When the bond scission of adsorbed MoOI3 that gives MoOI2* and I* on molybdenum (321) is calculated with harmonic transition-state theory on optB88-vdW//rev-vdW-DF2 (remark: the same calculation in rev-vdW-DF2 missed its lab check on barriers; a bond is so stretched that an adsorbate may be little more than its pieces; the barrier may be too low, as DFT didn't follow the whole path), the common logarithm of the rate constant of the back reaction in s⁻¹ per site, at 300 °C and unit coverages is 4.0.
When the bond scission of adsorbed SiH3F that gives SiH2F* and H* on ruthenium (0001) is calculated with harmonic transition-state theory on optB88-vdW//rev-vdW-DF2 (remark: the same calculation in rev-vdW-DF2 missed its lab check on barriers; it probably has a faster way to split; no saddle, as the path falls straight to the products; a reactant or product has no intact minimum; further bonds break past the saddle), the common logarithm of the rate constant of the back reaction in s⁻¹ per site, at 300 °C and unit coverages is 12.6.